Simulation summary

| compound | symmetry | case | method | volume in PBE [Å³ per atom] | formation energy in PBE [eV per atom] |
|---|---|---|---|---|---|
| Mg3Cu2Sn3 | Imm2 | compare: mixture | PBE | 22.18 | -0.111 |